First-principles data

Task: estimate the r2SCAN result for carbon incorporated on the sulfur sublattice adjacent to niobium incorporated on the molybdenum sublattice in 2H-MoS2 (space group P63/mmc, hexagonal).
Answer: transition level above valence band (-1/-2) 0.88 eV

Task: estimate the r2SCAN with HSE06 band edges result for a gallium antisite on the copper site in Cu2GaAlO4 (space group P-3m1, trigonal) (remark: further charges may be stable).
Answer: transition level above valence band (+2/+1) 0.67 eV, transition level below conduction band (+2/+1) 2.22 eV, transition level above valence band (+1/0) 1.36 eV and transition level below conduction band (+1/0) 1.52 eV

Q: What does DD-RSH-CAM give for F vacancy in perovskite KMgF3 (space group Pm-3m)?
A: The transition level above valence band (+1/0) is 10.15 eV, the transition level below conduction band (+1/0) is 3.88 eV, the transition level above valence band (0/-1) is 11.74 eV and the transition level below conduction band (0/-1) is 2.30 eV.

Task: estimate the HSE06 result for the oxygen self-interstitial in cubic HfW2O8.
Answer: transition level above valence band (+2/+1) 1.80 eV, transition level below conduction band (+2/+1) 3.64 eV, transition level above valence band (+1/0) 2.11 eV, transition level below conduction band (+1/0) 3.32 eV, transition level above valence band (0/-2) 2.95 eV and transition level below conduction band (0/-2) 2.49 eV

Q: What does r2SCAN with HSE06 band edges give for phosphorus incorporated on the selenium sublattice in LiGeSe2 (space group P-1, triclinic) (site 2i at 0.29 0.78 0.4) (remark: further charges may be stable)?
A: The transition level above valence band (0/-1) is 0.78 eV and the transition level below conduction band (0/-1) is 1.29 eV.

Q: What does r2SCAN with HSE06 band edges give for F on O's site in NaAu(IO3)4 (space group P1) (site 1a at 0.85 0.34 0.55)?
A: The transition level above valence band (+1/0) is 2.60 eV, the transition level below conduction band (+1/0) is 1.00 eV, the transition level above valence band (0/-1) is 2.88 eV and the transition level below conduction band (0/-1) is 0.72 eV.

Q: What does HSE06 give for a vacant oxygen site in Hf3ZrO8 (space group P-1, triclinic) (site 2i at 0.43 0.35 0.83) (remark: further charges may be stable)?
A: The transition level above valence band (+2/+1) is 3.57 eV, the transition level below conduction band (+2/+1) is 1.94 eV, the transition level above valence band (+1/0) is 4.11 eV and the transition level below conduction band (+1/0) is 1.41 eV.

Q: What does HSE06 give for the strontium self-interstitial in SrMg2Sb2 (space group P-3m1, trigonal) (remark: further charges may be stable)?
A: The transition level above valence band (+2/+1) is 1.41 eV, the transition level below conduction band (+2/+1) is 0.09 eV, the transition level above valence band (+1/0) is 1.48 eV and the transition level below conduction band (+1/0) is 0.02 eV.

Task: estimate the DD-RSH-CAM result for lithium incorporated on the zinc sublattice in 4H-ZnS (site 2b at 1/3 2/3 0.25) (remark: further charges may be stable).
Answer: transition level above valence band (+1/-1) 0.56 eV and transition level below conduction band (+1/-1) 3.57 eV

Task: estimate the HSE06 result for magnesium incorporated on the scandium sublattice in AgScS2 (space group P-3m1, trigonal).
Answer: transition level above valence band (0/-1) 0.01 eV and transition level below conduction band (0/-1) 1.92 eV

Q: What does DD-RSH-CAM give for tungsten incorporated on the tin sublattice in rutile SnO2 (space group P42/mnm, tetragonal) (remark: further charges may be stable)?
A: The transition level above valence band (+2/+1) is 2.48 eV and the transition level below conduction band (+2/+1) is 1.67 eV.

Task: estimate the DD-RSH-CAM result for a hydrogen interstitial defect in CsSb(PO4)2 (space group P-3, trigonal).
Answer: transition level above valence band (+1/-1) 5.35 eV and transition level below conduction band (+1/-1) 2.73 eV

Q: What does r2SCAN with HSE06 band edges give for tellurium incorporated on the antimony sublattice in half-Heusler YNiSb?
A: The transition level above valence band (+1/0) is 0.41 eV and the transition level below conduction band (+1/0) is 0.03 eV.

Q: What does r2SCAN with HSE06 band edges give for a vacant titanium site in BaTi2O5 (space group Pnma, orthorhombic) (site 4c at 0.15 0.25 0.59) (remark: further charges may be stable)?
A: The transition level above valence band (+1/0) is 1.24 eV, the transition level below conduction band (+1/0) is 3.30 eV, the transition level above valence band (0/-1) is 2.01 eV, the transition level below conduction band (0/-1) is 2.53 eV, the transition level above valence band (-1/-3) is 2.63 eV and the transition level below conduction band (-1/-3) is 1.90 eV.

Q: What does r2SCAN with HSE06 band edges give for the strontium self-interstitial in Sr2P6O17 (space group P21, monoclinic) (remark: further charges may be stable)?
A: The transition level above valence band (+2/0) is 3.96 eV and the transition level below conduction band (+2/0) is 3.52 eV.

Q: What does r2SCAN with HSE06 band edges give for Zr vacancy in Y4Zr3O12 (space group P-1) (site 2i at 0.15 0.6 0.33)?
A: The transition level above valence band (+4/+3) is 0.60 eV, the transition level below conduction band (+4/+3) is 5.22 eV, the transition level above valence band (+1/0) is 1.53 eV, the transition level below conduction band (+1/0) is 4.29 eV, the transition level above valence band (0/-1) is 1.99 eV and the transition level below conduction band (0/-1) is 3.84 eV.